RPBE on rescaled r2SCAN geometries predicts that (111) cleavage with Ni replacing Au atoms at the fracture plane in cubic Au (space group Fm-3m) (3.39 Ni atoms/nm² (1 per 4 primitive surface cells), charge-neutral supercell, cleaved between atomic layers 2.38 Å apart) (remark: not checked against measurements; may be of another magnetic state) has a change in the work of rigid separation from the pure host value, per nickel atom of 0.58 eV, a σ_max of the rigid traction–separation curve (estimated at the r²SCAN peak position) of 12.4 GPa and a relative shift of the maximum traction from the pure-crystal value, estimated at the opening of maximum traction in r2SCAN of 27.3 %.
RPBE on rescaled r2SCAN geometries gives (111) cleavage with Ni replacing Al atoms at the fracture plane in cubic Al (space group Fm-3m) (3.63 Ni atoms/nm² (1 per 4 primitive surface cells), charge-neutral supercell, cleaved between atomic layers 2.30 Å apart) (remark: not checked against measurements) a change in the work of rigid separation from the pure host value, per nickel atom of 0.39 eV, a σ_max of the rigid traction–separation curve (estimated at the r²SCAN peak position) of 12.8 GPa and a relative shift of the maximum traction from the pure-crystal value, estimated at the opening of maximum traction in r2SCAN of 18.4 %.